{"formula": "BeZn2CdSe4", "sg": "P-42m", "xc": "PET-OMAD-S+D3(BJ) (machine-learned potential)", "ΔHf [eV/atom]": -0.58}
{"formula": "TiPdAl", "sg": "P-62m, hexagonal", "xc": "HISS+SOC", "volume [Å3/atom]": 15.4}
{"formula": "V3S2Se4", "sg": "P-3m1, trigonal", "case": "on the lattice of Sn3S2Se4", "xc": "rVV10", "net magnetization [μB/atom]": 0.38}
{"formula": "Eu2AgMg", "sg": "Amm2", "xc": "DFT (r2SCAN)", "remark": "doubtful: it relaxed to a cell whose proportions differ from the given one's by over 8%", "volume [Å3/atom]": 31.5}